compound & space group & system & theory & remark & energy of substitution [eV] \\
\hline
Li₂ZnGeS₄ & No. 7 & Sn incorporated on the Ge sublattice, 1-in-4 replacement & PET-OMat-S+D3(BJ) (machine-learned potential) & - & 0.00 \\
Ba2Mg4Sn3Sb & P-4m2 & Bi substituting for Sb, 1 in 4 & HSE06 & doubtful: it includes the strain energy of another functional's geometry & 0.18 \\